DFT results

r2SCAN+rVV10 run on amorphous SiO2 surface with an OH density of 4.1 nm⁻², Mo(CO)6 adsorbed on a full inhibitor layer of CF3COOH (bound by CF3COOH + OH* → C2O2F3* + H2O; 3.4 per nm²), less one molecule per cell,, 1.45 nm² periodic slab model (remark: one patch of a glass that a learned potential made; the slab has a lower form) finished: smallest adsorbate–substrate O–O separation = 2.81 Å, h(Mo) of the precursor above the uppermost heavy atom of the unperturbed layer = -0.6 Å, total Bader charge of the adsorbed molecule = 0.00 e